formula; symmetry; case; theory; remark; result
bare (0001)-oriented Ru; -; band of the rock of CH3 bonded to three Ru (6 modes per cell) at the reacting site after the step AlMe2* → AlMe* + Me* (earlier: AlMe3 monomer dissociates at its bond to Me), 1.0 nm² cell; GGA-PBEsol; "such values missed their lab check in r2SCAN+rVV10; one Me had left the Al atom beforehand, which the equation doesn't show; the product may have lower forms"; intensity-weighted mean harmonic frequency 434 cm⁻¹
zinc-blende aluminum arsenide; No. 216; complex of an As-site vacancy and a C atom occupying an As lattice site (V_As–C_As), charge 0, Cs symmetry, local vibrational mode: the 3rd highest of 11 found about its light atoms, mainly a stretch of Al-C; RPBE at r²SCAN's lattice; the defect has a further local mode, which wasn't calculated; ω_harm (64-site cell, 1 k-point) 571 cm⁻¹
hexagonal lanthanum(III) oxide; -; complex of a Si atom occupying a La lattice site and a N atom occupying an O lattice site (Si_La–N_O), charge +2, at a 4-fold site of O, C1 symmetry, local vibrational mode: the 2nd highest of 5, shared by the defect's N and Si; RPBE at r²SCAN's lattice; its lab check passed, but had no case like this; harmonic wavenumber 827 cm⁻¹
α-stannous oxide; -; complex of a N atom occupying an O lattice site and a F atom occupying an O lattice site (N_O–F_O), charge 0, C2 symmetry, local vibrational mode: the only one; PBEsol at r²SCAN's lattice; its lab check passed, but had no case like this; ω_harm (72-site cell, 1 k-point) 546 cm⁻¹
amorphous InGaZnO4 surface carrying 6.9 × 10¹⁴ OH/cm²; -; "band of the Si-O stretch of OH bonded to Si (mixed with the bend of OH bonded to Ga and In; bend of OH bonded to two Zn; one mode per cell) at the reacting site after the step O-SiH3* + H2O → O-SiH2(OH)* + H2 (earlier: SiH3(NiPr2) binds at O-H and loses NiPr2 as HNiPr2), 1.2 nm² cell"; rev-vdW-DF2; "such values missed their lab check in r2SCAN+rVV10; one small patch, and a learned potential made the glass; the product may have lower forms"; harmonic wavenumber 899 cm⁻¹
(101)-oriented alpha-cristobalite SiO2 with 4.9 Q3 Si-OH surface sites per nm²; -; "gain peak (mostly the O-H stretch of hydrogen-bonded OH bonded to Si; the highest in wavenumber of 3 such) in the infrared difference spectrum (after less before, reacting groups only, field normal to the surface, 20 cm-1 line width) of the step O-H* + Si(nPr)(OMe)3 → O-Si(OMe)3* + C3H8, 1.6 nm² cell"; r²SCAN+rVV10; "such values missed their lab check in r2SCAN+rVV10; the product may have lower forms"; harmonic wavenumber 3620 cm⁻¹
2H-tungsten diselenide; -; complex of a N atom occupying a Se lattice site and a Cl atom occupying a Se lattice site (N_Se–Cl_Se), 2H polytype, at the measured lattice, charge 0, C3v symmetry, local vibrational mode: the highest of 3, 2-fold degenerate; RPBE; -; harmonic wavenumber 598 cm⁻¹
bare (111)-oriented Ir; -; "band of the bend of CH bonded to two C and Ir (mixed with the bend of CH bonded to two C and Pt; C-C stretch of CH bonded to two C and Pt; the highest in wavenumber of 6 such; one mode per cell) at the reacting site after the step Pt(MeCp)Me3 → Pt(MeCp)Me2* + Me*, 1.0 nm² cell"; GGA-PBEsol; "such values missed their lab check in r2SCAN+rVV10; other bonds also changed, which the equation doesn't show; the product may have lower forms"; harmonic wavenumber 1236 cm⁻¹
cubic boron arsenide; -; complex of a C atom occupying an As lattice site and a C atom occupying an As lattice site (C_As–C_As), charge 0, Cs symmetry, local vibrational mode: the 9th highest of 12 found about its light atoms, in a phonon gap; r²SCAN; "its lab check passed, but had no case like this; the structure may be metastable in r2SCAN; a nearby empty level may soften the modes too much; further local modes may be missing"; "harmonic wavenumber 408 cm⁻¹; wavenumber ν̃ in the harmonic approximation with both defect C atoms labelled with C-13 instead of C-12 401 cm⁻¹"
zinc-blende silicon carbide; -; N interstitial defect (N_i), 3C polytype, charge 0, C2v symmetry, local vibrational mode: the 2nd highest of 4, mostly of atoms other than the defect's N; PBEsol at r²SCAN's lattice; -; harmonic wavenumber 1021 cm⁻¹
α-gallium(III) nitride; -; complex of a Be interstitial defect and a Mn atom occupying a Ga lattice site (Be_i–Mn_Ga), charge +2, Cs symmetry, local vibrational mode: the highest of 7; PBEsol at r²SCAN's lattice; -; harmonic wavenumber 850 cm⁻¹
hydroxylated MgO(111), with 13.1 bridging OH per nm²; -; "band of the bend of OH bonded to three Mg (mixed with the bend of OH bonded to Hf and three Mg; the 3rd highest in wavenumber of 4 such; 3 modes per cell) at the reacting site after the step O-H* + Hf(NMe2)4 → O-Hf(NMe2)3* + HNMe2, 0.9 nm² cell"; rev-vdW-DF2; "such values missed their lab check in r2SCAN+rVV10; the product may have lower forms"; intensity-weighted mean harmonic frequency 775 cm⁻¹
Si(110) covered with hydrogen except at the reacting site; -; band of the bend of SiH bonded to three Si (8 modes per cell) at the reacting site after the step GeCl4(g) → GeCl3* + Cl* (at two bonded surface atoms (bare Si and bare Si)), 1.3 nm² cell; rev-vdW-DF2; the product may have lower forms; intensity-weighted mean harmonic frequency 608 cm⁻¹
diamond-cubic Ge; Fd-3m; Be on Ge's site, at the measured lattice, charge -2, Td symmetry, local vibrational mode: the only one, 3-fold degenerate; HSE; -; ω_harm (64-site cell, 1 k-point) 558 cm⁻¹
bare (110)-oriented Mo; -; "band of the in-plane vibration of H bonded to three Mo (mixed with the up-and-down vibration of H bonded to three Mo; 2 modes per cell) at the reacting site after the step OH* → O* + H* (earlier: OH is adsorbed alone), 1.1 nm² cell"; rev-vdW-DF2; "such values missed their lab check in r2SCAN+rVV10; the product may have lower forms"; intensity-weighted mean harmonic frequency 788 cm⁻¹
rhombohedral lanthanum aluminum oxide; No. 167; complex of a H interstitial defect and a N atom occupying an O lattice site (H_i–N_O), charge 0, C1 symmetry, local vibrational mode: the highest of 2, mainly a stretch of N-H; HSE06 at r²SCAN's lattice; -; harmonic wavenumber 3599 cm⁻¹